The (101) surface of TaRh (P4/mmm) (13.7 Å film) was studied in DFT (r2SCAN), where its surface formation energy equals 2.39 J m-2.

Within GAM, an O-on-F substitution (OF) (2-fold site) in Rb2TiF5 (rubidium titanium fluoride) (P4/mmm, #123) (substitution level 1/20) is found to have a near-Fermi-level density of states (DOS, window half-width ≈ 0.4 eV) of 0.304 states/eV per atom, a degree of spin polarisation around EF of 98.88 %, a total magnetic moment per cell of 3 μB and a largest local magnetic moment (spin contribution) of 0.859 μB.

Within BEEF-vdW, intermetallic NiCo (P2/m, #10) is found to have a magnetization M of 1.15 Bohr magnetons per atom. In the lab, Co0.5Ni0.5 (alloy, fcc, Fm-3m) shows a saturation moment per atom of 1.173 μB (298 K).

intermetallic SrCaZn2Sn2 (P3m1, #156) was studied in DFT (PBEsol), where its a-axis lattice constant equals 4.656 angstrom and its length of lattice vector c equals 7.773 angstrom.

Sn2GeSi2 (P-1, #2) was studied in hybrid DFT (HSE06) (remark: doubtful: the k-points may have missed a band edge, or a crossing of bands), where its calculated widest DOS gap near the Fermi level EF equals 0.413 eV and its calculated energy separation between the highest filled and lowest empty states equals 0.413 eV.

Within PBEsol+DMFT, NbPtSi2 (niobium platinum silicide) (P4/nmm, #129) is found to have a largest local d moment surviving at long times in the paramagnet of 0.117 μB, a maximum instantaneous local moment of a d shell of 1.722 μB and a quasi-particle mass in units of the bare band mass of 1.074.

Within hybrid DFT (HSE06), a film with its surfaces parallel to the (0001) planes of intermetallic Fe7Ni2 (~7 Å slab cut parallel to {111} of the cubic parent structure, with Ru occupying the outermost Fe sites) is found to have a near-Fermi-level density of states (DOS, window half-width ≈ 0.2 eV) of 0.289 states/eV per atom, a degree of spin polarisation around EF of -25.04 % and a largest local magnetic moment (spin contribution) of 3.279 μB.

The (110) surface of Rh2ZnGe (rhodium zinc germanide) (P4/mmm, #123) (8.5 Å thick film) was studied in DFT (PBEsol), where its workfunction equals 4.86 eV.